Task: estimate the ωB97M-V//ωB97X-D3(BJ) result for the gas-phase dissociation LaI2(OH)⁺ (rearranged) → LaI2 + OH⁺ (remark: not checked against measurements).
Answer: dissociation energy at 0 K 10.34 eV

Task: estimate the ωB97M-V//ωB97X-D3(BJ) result for C2HF⁺ → H⁺ + C2F in the gas phase (parent molecule: fluoroacetylene) (remark: not checked against measurements).
Answer: dissociation energy at 0 K 8.12 eV

Task: estimate the ωB97M-V//ωB97X-D3(BJ) result for the gas-phase dissociation InMe(OH)⁺ → In(OH) + CH3⁺ (remark: not checked against measurements).
Answer: dissociation energy at 0 K 3.75 eV

Task: estimate the ωB97M-V//ωB97X-D3(BJ) result for the gas-phase dissociation CHF2OCH3⁻ (in loosely held pieces) → CHF2 + OCH3⁻ (parent molecule: difluoromethyl methyl ether) (remark: not checked against measurements; the ion is at best metastable).
Answer: dissociation energy at 0 K 2.76 eV

Task: estimate the ωB97M-V//ωB97X-D3(BJ) result for the gas-phase dissociation HfCpH3⁻ → HfH3 + Cp⁻ (remark: not checked against measurements).
Answer: dissociation energy at 0 K 3.55 eV

Q: What does ωB97M-V//ωB97X-D3(BJ) give for the gas-phase dissociation GaHEt2⁺ → GaHEt⁺ + C2H5 (remark: not checked against measurements)?
A: The dissociation energy at 0 K is 0.97 eV.

Task: estimate the ωB97M-V//ωB97X-D3(BJ) result for the gas-phase dissociation Sn(tBu)(NMe2)3⁺ → Sn(NMe2)3⁺ + tBu (remark: not checked against measurements).
Answer: dissociation energy at 0 K 1.67 eV

Q: What does ωB97M-V//ωB97X-D3(BJ) give for the gas-phase dissociation Rh(MeCp)(C2H4)2⁻ → Rh(C2H4)2 + MeCp⁻ (remark: not checked against measurements; the ion is at best metastable)?
A: The dissociation energy at 0 K is 1.55 eV.

Q: What does ωB97M-V//ωB97X-D3(BJ) give for the gas-phase dissociation WOF4(NHMe2)⁻ → WOF3(NHMe2) + F⁻ (remark: not checked against measurements)?
A: The dissociation energy at 0 K is 3.42 eV.

Task: estimate the ωB97M-V//ωB97X-D3(BJ) result for the fragmentation of gaseous InBr3⁺ to InBr2⁺ and a neutral Br atom (remark: not checked against measurements).
Answer: dissociation energy at 0 K 0.71 eV

Q: What does ωB97M-V//ωB97X-D3(BJ) give for the gas-phase dissociation CoF2(OH)⁻ → CoF(OH)⁻ + F (remark: not checked against measurements)?
A: The dissociation energy at 0 K is 4.81 eV.

Q: What does ωB97M-V//ωB97X-D3(BJ) give for the gas-phase dissociation Rh(hfac)(CO)2⁺ → Rh(CO)2⁺ + hfac (hfac: hexafluoroacetylacetonato) (remark: not checked against measurements; a ground state's spin is unsure)?
A: The dissociation energy at 0 K is 3.34 eV.

Task: estimate the ωB97M-V//ωB97X-D3(BJ) result for the gas-phase dissociation BCl(OEt)⁺ → B(OEt) + Cl⁺ (remark: not checked against measurements).
Answer: dissociation energy at 0 K 9.76 eV

Q: What does ωB97M-V//ωB97X-D3(BJ) give for the gas-phase dissociation Ir(EtCp)(C2H4)2⁺ → Ir(EtCp)(C2H4) + C2H4⁺ (remark: not checked against measurements)?
A: The dissociation energy at 0 K is 5.48 eV.

Q: What does ωB97M-V//ωB97X-D3(BJ) give for the O⁻ + NO2 dissociation channel of isolated NO3⁻ (parent molecule: the neutral radical of the nitrato ligand) (remark: not checked against measurements)?
A: The dissociation energy at 0 K is 4.63 eV.

Task: estimate the ωB97M-V//ωB97X-D3(BJ) result for the gas-phase dissociation BH2(iPr)⁺ → BH(iPr)⁺ (rearranged) + H (remark: not checked against measurements).
Answer: dissociation energy at 0 K 1.45 eV

Q: What does ωB97M-V//ωB97X-D3(BJ) give for the gas-phase dissociation SnH2(NMe2)⁺ → SnH2 + NMe2⁺ (remark: not checked against measurements; a ground state's spin is unsure; the ion is taken intact, though it has a lower isomer)?
A: The dissociation energy at 0 K is 3.73 eV.

Q: What does ωB97M-V//ωB97X-D3(BJ) give for the gas-phase dissociation RhOCl⁺ → RhCl⁺ + O (remark: not checked against measurements; unsure, as CCSD(T) disagrees; a ground state's spin is unsure)?
A: The dissociation energy at 0 K is 2.52 eV.

Task: estimate the ωB97M-V//ωB97X-D3(BJ) result for the gas-phase dissociation AlMeEt⁺ → AlMe⁺ + C2H5 (remark: not checked against measurements).
Answer: dissociation energy at 0 K 3.30 eV

Q: What does ωB97M-V//ωB97X-D3(BJ) give for the gas-phase dissociation MoO2(NMe2)2⁻ → MoO2(NMe2)⁻ + NMe2 (remark: not checked against measurements)?
A: The dissociation energy at 0 K is 2.74 eV.

Task: estimate the ωB97M-V//ωB97X-D3(BJ) result for the gas-phase dissociation NbCl4⁻ → NbCl3 + Cl⁻ (remark: not checked against measurements).
Answer: dissociation energy at 0 K 3.16 eV

Q: What does ωB97M-V//ωB97X-D3(BJ) give for the gas-phase dissociation nPrSH⁻ (in loosely held pieces) → nPr + SH⁻ (parent molecule: 1-propanethiol) (remark: not checked against measurements; the ion is at best metastable)?
A: The dissociation energy at 0 K is 0.22 eV.

Task: estimate the ωB97M-V//ωB97X-D3(BJ) result for the gas-phase dissociation TaCl3(OiPr)⁺ → TaCl2(OiPr) + Cl⁺ (remark: not checked against measurements; spin-contaminated).
Answer: dissociation energy at 0 K 10.88 eV

Q: What does ωB97M-V//ωB97X-D3(BJ) give for the gas-phase dissociation CuCp(C2H4)⁺ → Cu(C2H4)⁺ + Cp (remark: not checked against measurements)?
A: The dissociation energy at 0 K is 2.27 eV.